With DFT (r2SCAN), we obtain for SnAuPtPd [I-4m2, no. 119] a Pd 4d contribution to N(EF) in states per eV per Pd atom of 0.51, a Pt 5d contribution to N(EF) in states per eV per Pt atom of 0.52, an Au 5d contribution to N(EF) in states per eV per Au atom of 0.098, a Sn 5s contribution to N(EF) in states per eV per Sn atom of 0.11 and a Sn 5p contribution to N(EF) in states per eV per Sn atom of 0.51.
Calculations on InAuAg2 [I4/mmm, no. 139] with DFT (r2SCAN) yield a number of 4d electrons per silver atom in filled states of 9.8, an occupied Ag 4d band centre relative to EF of -5.01 eV, a number of 5d electrons per gold atom in filled states of 9.7, an occupied Au 5d band centre relative to EF of -4.81 eV, a number of 5s electrons per indium atom in filled states of 1.4 and an occupied In 5s band centre relative to EF of -5.97 eV.
With DFT (r2SCAN), we obtain for Ag2AsS2 [C2/m, no. 12] an unscreened plasma energy of the conduction electrons of 2.32 eV, a lowest unscreened intraband plasma energy over electric-field directions of 0.41 eV, a position of the lowest plasmon resonance of 16.86 eV, a solar absorptance αs (opaque) of 68 %, a T_vis of a 10 nm film of 68 % and a hyperbolic window width of 0.87 eV.
Calculations on VSi2O6 [C2/c, no. 15] with r2SCAN+U yield a cell volume per atom of 11.4 A^3/atom.
Calculations on Pt2Ir [I4/mmm, no. 139] with DFT (r2SCAN) yield a CIE L* of 90, an a* of 0.00, a b* of 2 and a C*ab of 2.
Calculations on YZnB5O10 [P21/c] with DFT (r2SCAN) yield a distance to the convex hull of 0.0 meV per atom, an atomisation energy per atom of 6.55 eV per atom and a density ρ of 4.04 g cm⁻³.
With r2SCAN+rVV10, we obtain for NiTaSe3 [P21/m, no. 11] a calculated electronic band gap Eg with SOC included of 0.00 eV.
With DFT (r2SCAN), we obtain for YLuO3 [P63/mmc, no. 194] an EFG Vzz (Lu) of -21.8 ×10²¹ V/m², an asymmetry parameter η of the Lu EFG tensor of 0.00, a magnitude of the Lu quadrupole coupling constant of 1839 MHz, a max. NQR freq. (Lu) of 394 MHz, an EFG Vzz (Y) of 13.6 ×10²¹ V/m² and an asymmetry parameter η of the Y EFG tensor of 0.00.